Computed values

* bare CoSi2(111), ending in a Si-Co-Si trilayer versus amorphous SiO2 with 4.1 OH per nm², initial uptake of tricarbonyl(trimethylenemethane)ruthenium with no inhibitor, precursor at 10 Pa: transition-state theory on r²SCAN+rVV10 (no better than guessing on published processes) (remark: this method missed its lab check on sticking probabilities; first steps on ideal surfaces, not a film's selectivity; one patch of a glass that a learned potential made; the limits are for a further step that takes 1 s or no time; the reference surface relaxed to a lower form; the slab has a lower form; this approach missed its lab check on selectivity; uptake on CoSi2(111) may be too high) lower limit of log10 of the uptake rate on CoSi2(111) over that on SiO2 (250 °C) 7.3, lower limit of log10 of the uptake rate on CoSi2(111) over that on SiO2 (350 °C) 7.0, upper limit of log10 of the uptake rate on CoSi2(111) over that on SiO2 (250 °C) 8.8, upper limit of log10 of the uptake rate on CoSi2(111) over that on SiO2 (350 °C) 10.3